r²SCAN+rVV10 run on BSG (Si30B8O72, B:Si = 4:15), reaction B-O + HCl → B-Cl + H-O of one molecule with one B-O bond, with the molecule sitting beside a single 1.37 Å bond picked because its product lies low, unreacted, with 3 O on the attacked B and 2 B on the leaving O at 130° to the bond (remark: the glass is a bond-switching model) finished: interatomic distance from the attacked B center to the leaving-group O = 1.37 Å, B···Cl separation of the attacked centre and the guest molecule's Cl = 4.03 Å, distance d(Cl–H) between the molecule's Cl and the H being transferred = 1.29 Å, leaving O–transferred H separation = 5.23 Å